DFT results

CH3I adsorbed on Al-terminated Ni2Al3(10-11) | detailed balance with unit sticking on RPBE//rev-vdW-DF2 (remark: the same calculation in rev-vdW-DF2 missed its lab check on binding energies) | log10 of the desorption rate constant in s⁻¹ at 200 °C: 13.0 | log10 of the desorption rate constant in s⁻¹ at 300 °C: 13.2 | log10 of the desorption rate constant in s⁻¹ at 400 °C: 13.3
Al(C$_2$H$_5$)I$_2$ adsorbed on Al/Cu-terminated θ-CuAl$_2$(101) | detailed balance with unit sticking on RPBE//rev-vdW-DF2 (remark: the same calculation in rev-vdW-DF2 missed its lab check on binding energies; some starts fell apart, so it may be short-lived) | log10 of the desorption rate constant in s⁻¹ at 200 °C: 10.0 | log10 of the desorption rate constant in s⁻¹ at 300 °C: 11.2 | log10 of the desorption rate constant in s⁻¹ at 400 °C: 12.1